First-principles data

With vdW-DF-cx, we obtain for the (10-10) face of Pt2Pd7 (P-62m) (19.7 Å film) (remark: doubtful: it includes the strain energy of another functional's geometry) a surface energy of 2.0 J/m2.
Calculations on a neutral missing Au atom (site 2 of 4) in Ca3Au8Si3 (P-1) (28-atom cell, from the pure elements) with vdW-DF-C09 (remark: doubtful: it includes the strain energy of another functional's geometry) yield a formation energy of 1.4 eV.
With DFT (LDA), we obtain for the (0 1 0) face of Ca3YZr2N6 (C2/m) (5.0 Å film) a density of states within about 0.2 eV of the Fermi level of 0.607 states/eV per atom.
Calculations on Pb4SnS3Se2 (Imm2) with DFT (r2SCAN) (remark: doubtful) yield a hole mass (harmonic mean over directions) of 0.117 m_e.